Calculated properties

With HSE06 on r²SCAN geometries, we obtain for slip by 1/3[1-100] on (0001) in CdSe (P6₃mc, no. 186) (cut through the narrowly spaced double layer, i.e. the glide set) (remark: not checked against measurements) a unstable stacking fault energy (relaxed only along the normal) of 562 mJ/m² and a fault energy after the whole slip (relaxed only along the normal) of 5.2 mJ/m².